C$_{12}$H$_{16}$O$_5$ [P$\bar{1}$] by r2SCAN+rVV10 → H–O nearest-neighbor distance 0.98 Å, C–H nearest-neighbor distance 1.08 Å, d$_{NN}$(C–C) 1.39 Å, C–O nearest-neighbor distance 1.42 Å
C$_8$H$_{24}$Cl$_6$N$_2$Re [Fm$\bar{3}$m] by r2SCAN+rVV10 → H–C nearest-neighbor distance 1.09 Å, N–C nearest-neighbor distance 1.49 Å, Re–Cl nearest-neighbor distance 2.37 Å
C$_{14}$H$_{16}$N$_2$O$_6$Zn [P$\bar{1}$] by r2SCAN+rVV10 → H–O nearest-neighbor distance 0.98 Å, H–C nearest-neighbor distance 1.08 Å, C–O nearest-neighbor distance 1.24 Å, N–C nearest-neighbor distance 1.33 Å, d$_{NN}$(C–C) 1.39 Å, N–Zn nearest-neighbor distance 2.10 Å
Fr$_2$NaPuI$_6$ [Fm$\bar{3}$m] by r2SCAN+U → Pu–I nearest-neighbor distance 3.09 Å, Na–I nearest-neighbor distance 3.13 Å, Fr–I nearest-neighbor distance 4.39 Å